First-principles data

compound & space group & system & theory & remark & result & measured \\
\hline
trigonal Ge$_{4}$Ir & P3$_{1}$21, #152 & Sc$_{Ir}$, 16.7% Sc-doped & HSE06 & - & average DOS within approximately ±0.4 eV of the Fermi level 0.244 states/eV per atom & - \\
L12 trinickel silicide & - & (311) surface, slab thickness = 6.3 Å & PBEsol & - & calculated band gap 0.00 eV & bulk Ni3Si (Pm-3m): band gap = 0 eV (metallic, no gap) \\
orthorhombic As$_{4}$La$_{2}$Ni$_{3}$Ru & C222, #21 & Ga$_{As}$ (site 2 of 3), substitution level 1/12 & r²SCAN & - & lattice constant a 5.948 Å; unit-cell edge length b 5.959 Å; c lattice constant 9.753 Å; mean dopant-site bond length (CN = 4) 2.422 Å; relative change in volume per atom -0.316 % & - \\
monoclinic Ag$_{7}$Sn$_{3}$ & C2/m, #12 & - & r²SCAN & - & ΔE$_{f}$ 0.07 eV atom⁻¹ & - \\
rhombohedral CdCl$_{6}$Na$_{2}$Sn & R3, #146 & S$_{Cl}$ (site 1 of 2), substitution level 1/24 & r²SCAN+D3(BJ)-ATM & doubtful: it includes the strain energy of another functional's geometry & substitutional energy 2.24 eV & - \\
orthorhombic CoGe$_{4}$La$_{2}$Pt & Amm2, #38 & - & SevenNet-0 (machine-learned potential) & - & compression modulus 94 GPa & - \\
monoclinic Sc$_{2}$SrTe$_{4}$ & P2$_{1}$/m, #11 & Cl$_{Te}$ (next to 3 Sc), substitution level 1/16 & PBEsol & - & calculated energy gap between occupied and unoccupied states 0.000 eV & - \\
triclinic HfO$_{12}$Y$_{4}$Zr$_{2}$ & P$\bar{1}$, #2 & - & r²SCAN & - & crystallographic density D$_{x}$ 6.022 g/cm^3; mean nearest-neighbour distance 2.114 Å; lattice constant a 6.317 Å; unit-cell edge length b 6.358 Å; c lattice constant 6.526 Å; mean Zr–neighbor distance (6 nearest neighbors) 2.126 Å & - \\
tetragonal Ge$_{2}$Ti$_{3}$ & P4/mbm, #127 & (100) surface, slab thickness = 10.1 Å & WC & - & average DOS within approximately ±0.2 eV of the Fermi level 1.130 states/eV per atom & - \\
MgSc2Pd4Sn & R-3m & (11-20) surface, 6.8 Å film & PET-MAD-S 1.6 (machine-learned potential) & - & surface formation energy 1.24 J/m^2 & - \\
tetragonal NiSiTh & I4$_{1}$md, #109 & (110) surface, slab thickness = 10.0 Å & r²SCAN & - & average DOS within approximately ±0.2 eV of the Fermi level 0.870 states/eV per atom & - \\
tetragonal GaNbZr & P4/nmm, #129 & (100) surface, slab thickness = 9.6 Å & HSE06 & - & calculated band gap 0.00 eV & - \\
delafossite CuGaO2 & R-3m & - & PBEsol & - & lattice constant a 2.970 Å; c lattice constant 17.11 Å & a = 2.977, c = 17.171 Å (delafossite) \\
rhombohedral Hg$_{3}$MgSeTe$_{3}$ & R3m, #160 & - & r²SCAN & - & atomic volume 33.6 Å3/atom & - \\
MnFe2Co2 & P3m1 & Ga substituting for Fe (next to 9 Fe and 3 Mn), 25% Ga & PBEsol+DMFT & - & largest screened d-shell local moment in the paramagnetic phase 3.091 μB; largest equal-time local magnetic moment of any d shell 3.390 μB & - \\
tetragonal CuScZr$_{4}$ & P4/mmm, #123 & (110) surface, slab thickness = 6.7 Å & r²SCAN+SOC & - & average DOS within approximately ±0.2 eV of the Fermi level 1.531 states/eV per atom & - \\
monoclinic RhS$_{3}$Sb & P2$_{1}$/m, #11 & 2D form, 3 monolayers & r²SCAN+D3(BJ) & - & E$_{vac}$ − E$_{VBM}$ 5.02 eV & - \\
orthorhombic GeSSe & Pmm2, #25 & - & LDA & doubtful: it relaxed to a cell whose proportions differ from the given one's by over 8% & ΔE$_{f}$ -0.26 eV atom⁻¹ & - \\
tetragonal CoNi$_{2}$ & I4$_{1}$/amd, #141 & (001) surface, slab thickness = 15.5 Å & PBEsol & - & average DOS within approximately ±0.2 eV of the Fermi level 1.377 states/eV per atom; spin polarisation near the Fermi level -74.54 %; largest local magnetic moment (spin contribution) 1.961 μB & - \\
CuAu-ordered CuInS2 & P-4m2 & Fe substituting for Cu, 1 in 8 & r²SCAN & - & calculated maximum gap around the Fermi energy 0.254 eV; calculated energy gap between occupied and unoccupied states 0.000 eV & undoped CuInS2 (chalcopyrite): band gap = 1.5 eV (direct, rounded value) \\
monoclinic AlO$_{3}$V & P2$_{1}$/m, #11 & - & vdW-DF2 & not the ground state; doubtful: the gap is so narrow that the bands may be inverted & average electron effective mass 1.67 m_0 & - \\
monoclinic Nb$_{2}$Se$_{9}$ & C2/c, #15 & V$_{Se}$[0] (site 5 of 5), 44-atom supercell & HSE06+D3(BJ) & - & calculated maximum gap around the Fermi energy 1.419 eV; calculated energy gap between occupied and unoccupied states 1.419 eV & - \\
trigonal BaMoO$_{6}$Sb & P312, #149 & - & PBEsol & - & single-crystal elastic constant C33 84.51 GPa; single-crystal elastic constant C44 27.14 GPa; Hill-averaged Poisson ratio 0.327; longitudinal sound velocity v$_{l}$ (polycrystalline) 4.896 km/s; S-wave velocity of the polycrystalline material 2.483 km/s; elastic Debye temperature θ$_{D}$ 332.4 K & - \\
Ag3SbSe3 & R-3 & - & HISS+SOC & - & calculated maximum gap around the Fermi energy 1.357 eV; calculated energy gap between occupied and unoccupied states 1.357 eV & - \\